[DFT-HSE06] GaAs, Ga antisite on the As site (Ga(As)), charge -1, spin 1/2, about C3v symmetry, nucleus: As with 4 Ga at 2.45 to 2.46 Å, 4.1 Å from the atom with the most spin, mean of 3 alike (remark: the isotropic part lacks core polarization; in a test radical the isotropic part was over 25% off the all-electron value): principal ⁷⁵As hyperfine value (smallest in size) = 19.1 MHz, principal ⁷⁵As hyperfine value (middle in size) = 22.1 MHz, principal ⁷⁵As hyperfine value (largest in size) = 70.8 MHz
[DFT-HSE06] alpha-quartz SiO2 (P3221, no. 154), H-As pair (H(i)–As(Si)), charge +1, spin 1/2, about C1 symmetry, nucleus: As with 4 O at 1.71 to 2.20 Å, part of the defect and with the most spin (remark: this charge is never the stable one; the isotropic part lacks core polarization; in a test radical the isotropic part was over 25% off the all-electron value): principal ⁷⁵As hyperfine value (smallest in size) = 4002 MHz, principal ⁷⁵As hyperfine value (middle in size) = 4024 MHz, principal ⁷⁵As hyperfine value (largest in size) = 4354 MHz
[DFT-HSE06] Si, As interstitial defect (As(i)), charge 0, spin 1/2, about Cs symmetry, nucleus: As with 3 Si at 2.27 to 2.71 Å, part of the defect and with the most spin (remark: the isotropic part lacks core polarization; in a test radical the isotropic part was over 25% off the all-electron value): principal ⁷⁵As hyperfine value (smallest in size) = -136 MHz, principal ⁷⁵As hyperfine value (middle in size) = -141 MHz, principal ⁷⁵As hyperfine value (largest in size) = 311 MHz